First-principles data

an antiparallel bilayer of HfS2 midway between AbC AcB and AbC BaC stacking, under a vertical pressure of 2 GPa, sites lettered from the bottom, anions in capitals / HSE06-D3(BJ) on r²SCAN+rVV10 geometries (remark: not checked against measurements; sensitive to the layer spacing, which this method didn't relax) / energy (enthalpy) relative to AbC AcB stacking: 29.34 meV per unit cell
antiparallel HfSe2 homobilayer with an interlayer registry midway between AbC AcB and AbC BaC, under a vertical pressure of 2 GPa, sites lettered from the bottom, anions in capitals / rev-vdW-DF2 (remark: not checked against measurements; sensitive to the choice of valence shells) / energy (enthalpy) relative to AbC AcB stacking: 25.27 meV per unit cell / interlayer spacing between the facing atomic planes: 2.962 Å
antiparallel SnS2 homobilayer with an interlayer registry midway between AbC AcB and AbC BaC, under a vertical pressure of 1 GPa, sites lettered from the bottom, anions in capitals / r²SCAN+rVV10 (remark: not checked against measurements) / energy (enthalpy) relative to AbC AcB stacking: 25.48 meV per unit cell / interlayer spacing between the facing atomic planes: 3.028 Å
antiparallel PtSe2 homobilayer with an interlayer registry midway between AbC AcB and AbC BaC, under a vertical pressure of 1 GPa, sites lettered from the bottom, anions in capitals / HSE06-D3(BJ) on r²SCAN+rVV10 geometries (remark: not checked against measurements; sensitive to the layer spacing, which this method didn't relax) / energy (enthalpy) relative to AbC AcB stacking: 55.51 meV per unit cell
antiparallel SnSe2 homobilayer with an interlayer registry midway between AbC AcB and AbC BaC, under a vertical pressure of 4 GPa, sites lettered from the bottom, anions in capitals / HSE06-D3(BJ) on r²SCAN+rVV10 geometries (remark: not checked against measurements; sensitive to the layer spacing, which this method didn't relax) / energy (enthalpy) relative to AbC AcB stacking: 76.47 meV per unit cell
antiparallel bilayer of ZrSe2 with its upper layer shifted 1/6 of the cell's long diagonal from AbC CbA stacking, under a vertical pressure of 4 GPa, sites lettered from the bottom, anions in capitals, AbC AcB is at 1/3 / r²SCAN+rVV10 (remark: not checked against measurements) / energy (enthalpy) relative to AbC AcB stacking: 121.74 meV per unit cell / interlayer spacing between the facing atomic planes: 3.030 Å / electrostatic potential step (vacuum above minus below): 26.0 mV
an antiparallel bilayer of PtS2 midway between AbC AcB and AbC BaC stacking, under a vertical pressure of 1 GPa, sites lettered from the bottom, anions in capitals / optB86b-vdW (remark: not checked against measurements; sensitive to the choice of valence shells) / energy (enthalpy) relative to AbC AcB stacking: 33.91 meV per unit cell / interlayer spacing between the facing atomic planes: 2.810 Å